Calculated properties

α-cristobalite SiO2(101) with 4.9 single silanols per nm², gain peak (mostly the O-H stretch of hydrogen-bonded OH bonded to Si; the lower in wavenumber of 2 such) in the infrared difference spectrum (after less before, reacting groups only, field normal to the surface, 20 cm-1 line width) of the step Al-O-H* + Hf(NMe2)4 → Al-O-Hf(NMe2)3* + HNMe2 (earlier: AlMe3 monomer binds at O-H and loses Me as CH4, then H2O replaces the grafted group's Me with OH, releasing CH4 (twice)), 1.6 nm² cell; r2SCAN+rVV10 (remark: such values missed their lab check in r2SCAN+rVV10; the product may have lower forms); wave number (harmonic): 2020 cm^-1